Simulation summary

compound, space group, method, remark, highest-frequency Γ mode without LO–TO splitting [1/cm]
TiNbRu4Al2, Pmm2, SevenNet-l3i5 (machine-learned potential), without LO-TO splitting, 333